Computed values

At the PBEsol+DMFT level, the (10-11) mu-phase Ta₇Ni₆ surface (4.2 Å thin film) shows a largest lasting moment of a d shell in the paramagnet of 0.084 μB, a largest instantaneous moment of a d shell of 1.053 μB and a mass enhancement of the quasiparticles of 1.150.
According to PBEsol+DMFT, the (100) surface plane of TaFeSi (tantalum iron silicide) (Pnma, no. 62) (12.2 Å thin film) (remark: doubtful: the result may owe much to the strain of another method's geometry) has a largest lasting moment of a d shell in the paramagnet of 1.489 μB, a largest instantaneous moment of a d shell of 2.173 μB and a mass enhancement of the quasiparticles of 1.982.
At the PBEsol+DMFT level, Cl on the N site (Cl_N) in MoN (molybdenum nitride) (P6₃/mmc, no. 194) (Cl doping level: 25%) shows a largest lasting moment of a d shell in the paramagnet of 0.121 μB and a largest instantaneous moment of a d shell of 1.801 μB.
According to PBEsol+DMFT, Sb on the Mn site (Sb_Mn) (site 2 of 2) in MnBi₂S₄ (manganese bismuth sulfide) (P-1, no. 2) (1 in every 4 substituted) (remark: not the ground state) has a largest lasting moment of a d shell in the paramagnet of 4.778 μB and a largest instantaneous moment of a d shell of 4.802 μB.
At the PBEsol+DMFT level, the Fe-Co-Ni compound Fe₁₂Co₃Ni (Pm-3m, no. 221) shows a largest lasting moment of a d shell in the paramagnet of 2.018 μB and a largest instantaneous moment of a d shell of 2.455 μB.
According to PBEsol+DMFT, a (10-11) slab of Ti-In compound Ti₃In₂ (around 8 Å thick, {411} surface in the parent cubic setting, substitutional Al on the outermost In sites) has a largest lasting moment of a d shell in the paramagnet of 0.700 μB, a largest instantaneous moment of a d shell of 1.774 μB and a mass enhancement of the quasiparticles of 1.488.
At the PBEsol+DMFT level, a (001) slab of V-Fe-Pt compound VFe₂Pt₂ (approximately 8 Å in thickness, {110}-oriented in the parent tetragonal frame, nickel in place of the outermost platinum) shows a largest lasting moment of a d shell in the paramagnet of 2.195 μB and a largest instantaneous moment of a d shell of 2.570 μB.
According to PBEsol+DMFT, the Ti-Cr-Co compound Ti₂CrCo (P4/mmm, no. 123) has a largest lasting moment of a d shell in the paramagnet of 0.546 μB, a largest instantaneous moment of a d shell of 2.056 μB and a mass enhancement of the quasiparticles of 1.436.
According to PBEsol+DMFT, a neutral Mn-site vacancy (V_Mn) in Ta-Mn-Ga compound TaMn₂Ga (Fm-3m, no. 225) (32 atoms per supercell) has a largest lasting moment of a d shell in the paramagnet of 1.579 μB and a largest instantaneous moment of a d shell of 2.388 μB.
At the PBEsol+DMFT level, dolerophanite (Cu₂SO₅) shows a largest lasting moment of a d shell in the paramagnet of 0.916 μB and a largest instantaneous moment of a d shell of 0.963 μB.
At the PBEsol+DMFT level, Mn₃Ru₂CoAs₃ (manganese ruthenium cobalt arsenide) (Amm2, no. 38) shows a largest lasting moment of a d shell in the paramagnet of 3.471 μB and a largest instantaneous moment of a d shell of 3.638 μB.
At the PBEsol+DMFT level, LaNiGe2 (Cmcm) shows a largest lasting moment of a d shell in the paramagnet of 0.058 μB, a largest instantaneous moment of a d shell of 0.992 μB and a mass enhancement of the quasiparticles of 1.119.
At the PBEsol+DMFT level, Co on the Cu site (Co_Cu) (site 2 of 2) in kesterite-type Cu₂ZnGeTe₄ (1 in every 10 substituted) shows a largest lasting moment of a d shell in the paramagnet of 1.910 μB and a largest instantaneous moment of a d shell of 2.000 μB.
At the PBEsol+DMFT level, Al substituting for Cr in MgCoCrS4 (Imma) (1 in 4) shows a largest lasting moment of a d shell in the paramagnet of 3.123 μB and a largest instantaneous moment of a d shell of 3.333 μB.
At the PBEsol+DMFT level, Bi on the Co site (Bi_Co) in Heusler FeCo₂Ge (Fm-3m, no. 225) (1 in every 16 substituted) shows a largest lasting moment of a d shell in the paramagnet of 2.564 μB and a largest instantaneous moment of a d shell of 2.752 μB.
At the PBEsol+DMFT level, Rb3NaRu2O8 (P-3m1) shows a largest lasting moment of a d shell in the paramagnet of 1.285 μB and a largest instantaneous moment of a d shell of 1.960 μB.
At the PBEsol+DMFT level, a sheet of MnV2S6 (C2/m) (1 layer) shows a largest lasting moment of a d shell in the paramagnet of 1.794 μB, a largest instantaneous moment of a d shell of 2.491 μB and a mass enhancement of the quasiparticles of 2.591.
According to PBEsol+DMFT, CaMnF₆ (calcium manganese fluoride) (R-3, no. 148) has a largest lasting moment of a d shell in the paramagnet of 2.948 μB and a largest instantaneous moment of a d shell of 3.096 μB.
At the PBEsol+DMFT level, the V-W-Mo-Mn compound VWMoMn (F-43m, no. 216) shows a largest lasting moment of a d shell in the paramagnet of 0.195 μB and a largest instantaneous moment of a d shell of 1.983 μB.
According to PBEsol+DMFT, Pb substituting for Cr in CrGaSe3 (Cc) (1 in 6) has a largest lasting moment of a d shell in the paramagnet of 3.280 μB and a largest instantaneous moment of a d shell of 3.477 μB.
At the PBEsol+DMFT level, W2MnB2 (P4/mbm) (remark: not the ground state) shows a largest lasting moment of a d shell in the paramagnet of 1.915 μB and a largest instantaneous moment of a d shell of 2.526 μB.
According to PBEsol+DMFT, the (110) ordered Hf₀.₈Ti₀.₂N surface (I4/m, no. 87) (5.0 Å thin film) has a largest lasting moment of a d shell in the paramagnet of 0.113 μB, a largest instantaneous moment of a d shell of 1.439 μB and a mass enhancement of the quasiparticles of 1.045.
According to PBEsol+DMFT, beta-V2O5 (P21/m) has a largest lasting moment of a d shell in the paramagnet of 0.062 μB and a largest instantaneous moment of a d shell of 1.463 μB.
At the PBEsol+DMFT level, a neutral Cs-site vacancy (V_Cs) in Cs₂MoCl₄I₂ (I4/mmm, no. 139) (36 atoms per supercell) shows a largest lasting moment of a d shell in the paramagnet of 1.764 μB and a largest instantaneous moment of a d shell of 2.239 μB.